- molybdenum growth on Mo(110) by thermal ALD with sequential pulses of Mo((CH3)3CN)2Cl2 and N2H4, doses: 10 Pa for 2 s then 100 Pa for 10 s, with 5 s purges: a mean-field microkinetic model on optB88-vdW//rev-vdW-DF2 (worse than guessing on published processes) (remark: this model missed its lab check; the model has no sink for the precursor's carbon, so any that stays limits growth; no growth of Mo, with solid MoN favoured; that may be false, as this functional puts deposition too far uphill) net per-cycle Mo growth at 400 °C 0.0062 atoms/nm²